Simulation summary

Q: What does SevenNet-0 (machine-learned potential) give for the point defect $\mathrm{S_{I}}$ in SrAcO$_2$I (I4mm, no. 107) (1 in 5)?
A: The substitution energy E$_{sub}$ is 1.54 eV.

Task: estimate the rev-vdW-DF2 result for the (11-20) surface of In5Te2SeS2 (R-3m) (8.3 Å film).
Answer: work function φ 4.42 eV

Task: estimate the HSE06 result for the (10$\bar{1}$0) face of Hf$_6$PdGa$_2$ (P$\bar{6}$2m, no. 189) (13.5 Å film) (remark: doubtful: it includes the strain energy of another functional's geometry).
Answer: E$_{surf}$ 2.07 J/m2

Task: estimate the PBEsol result for the (100) surface of AuCu3In (Imma) (8.2 Å film).
Answer: work function φ 4.62 eV

Q: What does PBEsol give for the point defect $\mathrm{Vac_{Zn}}^{0}$ in ordered Hf$_{0.5}$Zr$_{0.5}$Zn$_2$ (F$\bar{4}$3m, no. 216) (24-atom cell, from the pure elements)?
A: The E$_f$ is 1.87 eV.

Task: estimate the rVV10 result for the point defect $\mathrm{Te_{S}}$ (site 6 of 6) in TaWS$_3$Se (Pm, no. 6) (1 in 12).
Answer: density of states N(E) averaged over approximately E$_F$ ± 0.4 eV 0.504 states/eV per atom

Q: What does r2SCAN give for the point defect $\mathrm{Vac_{Ir}}^{0}$ (site 2 of 3) in La$_2$TiIr$_4$Ge$_3$ (P$\bar{4}$m2, no. 115) (30-atom cell, from the pure elements)?
A: The E$_f$ is 1.79 eV.

Q: What does SOGGA give for the point defect $\mathrm{Ni_{Mg}}^{0}$ (6-fold site) in Mg$_3$Ni$_4$P$_4$ (C2/m, no. 12) (33-atom cell)?
A: The density of states N(E) averaged over approximately E$_F$ ± 0.4 eV is 0.439 states/eV per atom.

Task: estimate the mBEEF result for the point defect $\mathrm{Cr_{Zr}}$ in ZrSiO$_4$ (zirconium silicate) (I4$_1$/amd, no. 141) (1 in 6).
Answer: total magnetization of the cell 2 μB and maximum spin magnetic moment on a single atom 2.247 μB

Task: estimate the BEEF-vdW result for La8AsTe4S3 (R-3m).
Answer: density of states N(E) averaged over approximately E$_F$ ± 0.4 eV 0.591 states/eV per atom

Task: estimate the r²SCAN+D3(BJ)-ATM result for the (1 1 0) face of Sr$_2$Sn$_3$O$_8$ (C2/m, no. 12) (5.6 Å film) (remark: doubtful: it includes the strain energy of another functional's geometry).
Answer: E$_{surf}$ 1.20 J/m2

Q: What does PBEsol give for CoNi$_3$Al$_3$ (Imm2, no. 44) (remark: without LO-TO splitting)?
A: The maximum zone-center phonon frequency (no LO-TO splitting) is 378 1/cm.

Task: estimate the r²SCAN+SOC result for the (1 1 0) face of Sc$_8$RuCu$_2$ (C2/m, no. 12) (13.4 Å film).
Answer: work function φ 3.17 eV

Q: What does rVV10 give for ordered PtSe$_{1.2}$Te$_{0.8}$ (P$\bar{3}$m1, no. 164)?
A: The density of states N(E) averaged over approximately E$_F$ ± 0.4 eV is 0.377 states/eV per atom.

Task: estimate the BEEF-vdW result for the point defect $\mathrm{Cl_{O}}$ in Y$_3$O (R$\bar{3}$c, no. 167) (1 in 8).
Answer: density of states N(E) averaged over approximately E$_F$ ± 0.4 eV 1.099 states/eV per atom

Q: What does r2SCAN give for the (1 1 0) face of W$_3$Cr (Fm$\bar{3}$m, no. 225) (8.7 Å film)?
A: The theoretical E$_{gap}$ is 0.00 eV.

Task: estimate the r²SCAN0 result for Sr$_2$ZnO$_3$ (Immm, no. 71).
Answer: theoretical largest eigenvalue gap in the neighborhood of the Fermi level 3.397 eV and theoretical HOMO-LUMO energy gap ΔE$_{HL}$ 3.397 eV

Task: estimate the BEEF-vdW result for the point defect $\mathrm{Cr_{Cd}}$ in Cu$_2$CdSiS$_4$ (Pmn2$_1$, no. 31) (1 in 4) (remark: doubtful: it includes the strain energy of another functional's geometry).
Answer: substitution energy E$_{sub}$ 0.70 eV

Q: What does MS0 give for the (1 0 0) face of Cs$_2$NiH$_4$ (I4/mmm, no. 139) (15.2 Å film) (remark: doubtful: it includes the strain energy of another functional's geometry)?
A: The E$_{surf}$ is 0.21 J/m2.

Task: estimate the HSE06 result for Ti$_6$V$_6$MnCu$_2$ (Fmmm, no. 69).
Answer: density of states N(E) averaged over approximately E$_F$ ± 0.4 eV 0.861 states/eV per atom

Q: What does r2SCAN give for Rb2Ag2GeS4 (C2/c)?
A: The cell length a is 7.566 angstrom, the unit-cell parameter b is 22.16 angstrom and the c-axis length is 6.383 angstrom.

Task: estimate the r²SCAN+D3(BJ) result for BaZnSn2 (C2/c) (remark: doubtful).
Answer: density of states N(E) averaged over approximately E$_F$ ± 0.4 eV 0.261 states/eV per atom

Q: What does HSE06 give for the point defect $\mathrm{Zr_{Ti}}$ (site 2 of 2) in Ti$_3$NiS$_6$ (P$\bar{3}$1c, no. 163) (1 in 12)?
A: The density of states N(E) averaged over approximately E$_F$ ± 0.4 eV is 0.288 states/eV per atom.

Task: estimate the r2SCAN result for CsYLuBr7 (Amm2).
Answer: volume 35.6 A^3/atom

Q: What does HSE06 give for the (1 1 0) face of CaY$_4$Rh$_5$ (P4/mmm, no. 123) (9.6 Å film) (remark: doubtful: it includes the strain energy of another functional's geometry)?
A: The E$_{surf}$ is 1.33 J/m2.

Task: estimate the LAK result for Ca$_2$MoO$_5$ (C2, no. 5).
Answer: theoretical E$_{gap}$ 3.54 eV

Q: What does r2SCAN give for the point defect $\mathrm{Au_{Al}}^{0}$ (5-fold site) in BaAuAl$_6$ (P4/mmm, no. 123) (32-atom cell)?
A: The mean outward NN displacement Δr around the defect is -0.069 angstrom and the greatest distance moved by any host atom is 0.097 angstrom.

Task: estimate the rVV10 result for a sheet of InGaSe3 (P21/m) (1 layer).
Answer: orientationally averaged effective hole mass (harmonic average) 0.486 m0

Q: What does PET-OMat-S (machine-learned potential) give for the (10$\bar{1}$1) face of VNi$_6$Ge$_6$ (P6/mmm, no. 191) (7.5 Å film)?
A: The E$_{surf}$ is 1.15 J/m2.

Task: estimate the r²SCAN+rVV10 result for the (1 0 1) face of Ti$_4$Fe$_5$Ga (P4/mmm, no. 123) (11.4 Å film) (remark: doubtful).
Answer: maximum spin magnetic moment on a single atom 3.033 μB

Q: What does PBEsol give for the (10$\bar{1}$0) face of LaCoZn (P$\bar{6}$2m, no. 189) (12.1 Å film)?
A: The E$_{surf}$ is 1.22 J/m2.

Task: estimate the r2SCAN result for the point defect $\mathrm{H_{i}}^{0}$ in SrMnTeO$_6$ (P312, no. 149) (27-atom cell, from the pure elements).
Answer: E$_f$ 0.57 eV